Simulation summary

DFT-r2SCAN gives NbO [Pm-3m] an incompressibility of 260 GPa.
G0W0@r2SCAN (with r2SCAN's spin-orbit coupling added) gives zircon-type HfSiO4 a calculated energy difference between the lowest direct and fundamental quasiparticle gaps (G₀W₀ including spin–orbit coupling) of 0.38 eV.
DFT-r2SCAN gives MgAlBO4 [Pc] a net spin moment of 0.0 μB/atom.
DFT-r2SCAN predicts that LaCdAsSe [Pmmn] has a high-frequency dielectric constant ε∞ (r2SCAN) of 10.17.
DFT-r2SCAN predicts that Lu4Pd3 [I4/mmm] has a V/N of 22 Å3/atom.
DFT-PBEsol predicts that La2Al2B9 [I4/mmm] has a V/N of 12 Å3/atom.
DFT-r2SCAN gives the ThMn2Pt3Sb3(130) surface [Imm2] (remark: perhaps lowered by a distortion) a surface energy γ of 0.9 J/m^2.
r2SCAN+rVV10 gives Sb7Te [R-3m] a crystallographic density Dx of 6.27 g/cm³, a formation energy ΔEcp relative to the most competing phases of 101 meV atom⁻¹, a cohesive energy per atom of 2.68 eV per atom and a density of states at the Fermi level of 0.17 per eV per atom.